According to r2SCAN+SOC, Ca on the La site in Bi5TiLa3 (P6_3/mcm, no. 193) (1 in every 12 substituted) (remark: doubtful: it includes the strain energy of another functional's geometry) has a substitution energy E_sub of 0.73 eV. According to HSE06, In on the Mg site in Pt2YMg4 (P4_2/mnm, no. 136) (1 in every 32 substituted) has a substitution energy E_sub of -0.20 eV. At the r2SCAN+rVV10 level, Au on the Co site in AgCoRuNb (Pmmm, no. 47) (1 in every 8 substituted) shows a substitution energy E_sub of -0.10 eV. According to LDA, V substituting for Ti in Zr3Ti3NiSb2 (P31m) (1 in 9) (remark: doubtful: it includes the strain energy of another functional's geometry) has a substitution energy E_sub of 0.68 eV. At the HSE06 level, Br on the S site (6-fold site) in SnPbS2 (R3m, no. 160) (1 in every 14 substituted) (remark: doubtful: it includes the strain energy of another functional's geometry) shows a substitution energy E_sub of 0.52 eV. According to r2SCAN+SOC, Al on the Ti site in hexagonal TiB2 (1 in every 8 substituted) has a substitution energy E_sub of 3.57 eV. At the PET-MAD-S 1.6 (machine-learned potential) level, Ca on the Mg site (13-fold site) in Mg2Si (Pnma, no. 62) (1 in every 32 substituted) shows a substitution energy E_sub of -1.10 eV. At the r2SCAN+rVV10 level, Hf on the Ti site in RhTiAs (Pnma, no. 62) (1 in every 8 substituted) (remark: doubtful: it includes the strain energy of another functional's geometry) shows a substitution energy E_sub of -0.23 eV.